DFT-r2SCAN predicts that Ca3PtO6 (R-3) (absolute temperature 600 K) (remark: metallic, and in good metals electrons carry most of the heat; the lattice part leaves out scattering by electrons, so may be too high) has a κ_lat of 3.3 W/m-K, an isotopically pure κph of 3.3 W/m-K, a lattice contribution to the thermal conductivity with 100 nm grains of 2.5 W/m-K, a lattice contribution to the thermal diffusivity of 1.2 mm²/s, a CV/V of 2.81 MJ/(m³ K) and an anharmonic phonon line width in % of frequency (heat-capacity-weighted average) of 3.9.
DFT-r2SCAN gives BaY2O4 (Fd-3m) (at 600 K) a κ_lat of 4.4 W/m-K, an isotopically pure κph of 4.4 W/m-K, a lattice contribution to the thermal conductivity with 100 nm grains of 3.3 W/m-K, a lattice contribution to the thermal diffusivity of 1.9 mm²/s, a CV/V of 2.25 MJ/(m³ K) and an anharmonic phonon line width in % of frequency (heat-capacity-weighted average) of 4.7.
DFT-r2SCAN gives MnAl2Se2S2 (C2) (at 600 K) a κ_lat of 3.7 W/m-K, an isotopically pure κph of 3.7 W/m-K, a lattice contribution to the thermal conductivity with 100 nm grains of 2.3 W/m-K, a lattice contribution to the thermal diffusivity of 2.2 mm²/s, a CV/V of 1.71 MJ/(m³ K) and an anharmonic phonon line width in % of frequency (heat-capacity-weighted average) of 2.2.
DFT-r2SCAN gives Chevrel-phase Mo3Te4 (absolute temperature 600 K) (remark: metallic, and in good metals electrons carry most of the heat; the lattice part leaves out scattering by electrons, so may be too high) a κL along a of 2.4 W/m-K, a b-axis lattice thermal conductivity of 2.4 W/m-K and a c-axis lattice thermal conductivity of 2.3 W/m-K.